DFT results

Q: What does r²SCAN on r²SCAN+rVV10 geometries give for hexagonal 2H-MoSe2 (P63/mmc) with Mo sites 2% occupied by V (3.2×10²⁰ dopants/cm³) (ordered uncharged dopants in a bulk layered crystal, r2SCAN+rVV10-optimized lattice of the undoped material, spin-orbit effects ignored) (remark: not checked against measurements)?
A: The distance of E_F below the VB edge is 0.154 eV and the conduction band minimum relative to the Fermi level is 1.126 eV.

Task: estimate the r²SCAN+rVV10 result for a Si atom (bonded to 2 N and 2 C) of intact adsorbed SiMe2(NMe2)2 on clean (-111)-oriented monoclinic ZrO2 surface (adsorbed at a surface density of 0.75 × 10¹⁴ per cm²).
Answer: d(Si–N) 1.80 Å, smallest bond length d(Si–C) 1.87 Å, longest Si-C bond distance 1.88 Å and height above the topmost non-hydrogen atom of the adsorbate-free surface 2.2 Å

Task: estimate the GGA-PBEsol result for Li-Hf co-doped wurtzite GaN with 4.17% Li and 8.33% Hf on the cation sites (stress-free, Ga42Hf4Li2N48 SQS supercell, one configuration, monodomain) (remark: not checked against measurements).
Answer: stiffness tensor element c11 302 GPa, stiffness tensor element c12 123 GPa, stiffness tensor element c13 100 GPa, stiffness tensor element c33 317 GPa and stiffness tensor element c44 80 GPa

Task: estimate the ωB97M-V/SMD//B3LYP-D4 result for peracetic acid oxidation of the Si–H bond of the Si model cluster Si(SiH3)F2–H in aqueous solution (explicit solvation by 3 extra waters, 1 molar etchant, oxidation in more than one elementary step) (remark: this method missed its lab check).
Answer: overall free-energy barrier ΔG‡ (25 °C, largest climb from the reactants or any earlier minimum) 76.2 kJ mol⁻¹, decadic logarithm of the Eyring–Polanyi rate per bond in s⁻¹ at 25 °C with etchant at 1 mol dm⁻³ -0.5 and dilute-limit log k at 25 °C (k = second-order Eyring rate constant per bond in M⁻¹ s⁻¹) -0.5

Q: What does r2SCAN meta-GGA give for iridium (Ir) in Fm-3m, no. 225 (pure shear stress on the (111) plane in the [1-10] direction) (remark: this method missed its lab check; in r2SCAN an instability sets in before the peak)?
A: The ideal shear strength (first maximum of the true stress) is 22.5 GPa and the ratio of ideal shear strength to shear modulus is 0.105.

Q: What does optB88-vdW//rev-vdW-DF2 give for CHCHCHCHC* → CHCHCHCH* + C* on Si-terminated tetragonal MoSi2(112) (remark: the same calculation in rev-vdW-DF2 missed its lab check; the surface itself rearranges; the barrier may be too low, as DFT didn't follow the whole path; the saddle is mainly another motion than the bond's breaking)?
A: The E_a from the adsorbed reactant is 2.30 eV.

Q: What does rev-vdW-DF2 give for the surface reaction Ti(NH2)F4_ads → Ti(NH)F4_ads + H_ads on TiN(100), N/Ti termination?
A: The d_TS(N-H), breaking bond is 1.41 Å, the abs(ν_imag) at the TS, rigid slab is 1356 cm^-1, the q_ads(TS), net Bader charge is -1.05 e and the zero-point vibrational energy correction to the forward reaction barrier is -0.16 eV.

Task: estimate the r²SCAN with HSE06 band edges result for Co_{i} in 4H-silicon carbide (remark: a lower state may be missing; less sure for a partly filled d or f shell; a charge may not be stable; an unsure finite-size correction; the host's gap may be too narrow).
Answer: E(3+/2+) - E_VBM 0.01 eV and E_CBM - E(3+/2+) 3.13 eV

Task: estimate the scalar-relativistic LDA result for an isolated Se⁰–Br⁰ atom pair (lowest state found, E(AB) − E(A) − E(B)) (remark: not checked against measurements).
Answer: energy relative to the separated atoms at R = 0.3 Å 7691.1 eV, energy relative to the separated atoms at R = 0.35 Å 5156.5 eV, energy relative to the separated atoms at R = 0.4 Å 3602.2 eV, energy relative to the separated atoms at R = 0.45 Å 2564.8 eV, energy relative to the separated atoms at R = 0.5 Å 1879.0 eV and energy relative to the separated atoms at R = 0.6 Å 1068.3 eV

Q: What does r²SCAN-D4/SMD//B3LYP-D4 give for H2O2(aq) + Sc(OH)2(NHSc(OH)2(H2O))(H2O)(aq) → Sc(OH)2(OOH)(H2O)(aq) + Sc(OH)2(NH2)(H2O)(aq) (1 molar in pure water, molecules treated as undissociated, explicit solvent omitted) (remark: checked against only a few measurements)?
A: The change in Gibbs energy on reaction at 25 °C is -65.5 kJ mol⁻¹.

Task: estimate the transition-state theory with Eckart tunneling on PW6B95-D3(BJ)//ωB97X-D3(BJ) result for the gas-phase protolysis Rh(cod)Cp + N2H4 → Rh(NH2NH)(cod) + CpH (cod: 1,5-cyclooctadiene) (remark: the same calculation in ωB97M-V missed its lab check on rates).
Answer: decadic logarithm of the reaction rate constant in cm³ per molecule per second at 100 °C in the high-pressure limit -33.9, decadic logarithm of the reaction rate constant in cm³ per molecule per second at 200 °C in the high-pressure limit -29.8, decadic logarithm of the reaction rate constant in cm³ per molecule per second at 300 °C in the high-pressure limit -27.2 and decadic logarithm of the reaction rate constant in cm³ per molecule per second at 400 °C in the high-pressure limit -25.3

Q: What does r²SCAN ΔSCF give for an O atom (bonded to 3 Al at 1.78 to 1.91 Å; 5.0 Å into the amorphous Al2O3 from the electrode's outer plane) in a stack of amorphous Al2O3 film between (0001)-oriented ruthenium electrodes (remark: atoms' shifts narrowly missed their lab check; one small model of the interface; the stack has a lower, rebuilt form; the shift's zero is unsure by a few tenths of an eV)?
A: The O 1s BE shift (reference: mean peak position in amorphous Al2O3, 3–5.5 Å from the metal) is -0.34 eV.

Task: estimate the DD-PBE0 on HSE06 geometries result for N_{i} in bixbyite indium sesquioxide (charge +1, spin 1, about C1 symmetry, nucleus: In with 6 O at 2.09 to 2.36 Å and 1 N at 2.33 Å, 2.33 Å from the atom with the most spin).
Answer: C_Q(¹¹⁵In) 137 MHz and net unpaired spin inside the atomic Voronoi polyhedron 0.010 electrons

Task: estimate the a collision-limit estimate on PBE0-D3(BJ) result for the gas-phase reaction AlMe2(OH) → AlMe2 + OH (remark: not checked against measurements).
Answer: log₁₀ of the upper-bound high-pressure-limit rate coefficient in s⁻¹ at 200 °C -40.1, log₁₀ of the upper-bound high-pressure-limit rate coefficient in s⁻¹ at 300 °C -30.1 and log₁₀ of the upper-bound high-pressure-limit rate coefficient in s⁻¹ at 400 °C -23.0

Task: estimate the transition-state theory on optB88-vdW//r²SCAN+rVV10 result for (cyclopentadienyl)tris(dimethylamido)hafnium adsorbed on a full inhibitor layer of thiophene (bound by thiophene → C4H4S*; 2.7 per nm²) on bare W(110) (1.48 nm² cell) (remark: not checked against measurements; with estimated vibrations).
Answer: Arrhenius desorption activation energy of the intact molecule at 250 °C 1.03 eV, log10(k_des/s⁻¹) for molecular desorption at 150 °C 6.9, log10(k_des/s⁻¹) for molecular desorption at 250 °C 9.2 and log10(k_des/s⁻¹) for molecular desorption at 350 °C 10.8

Task: estimate the optB88-vdW//rev-vdW-DF2 result for TiH(CH3)Cl2* → Ti(CH3)Cl2* + H* on the Al-terminated Al3Ti(110) surface (remark: this method puts whole depositions too far uphill).
Answer: ΔE_r (each adsorbed species calculated separately) 0.44 eV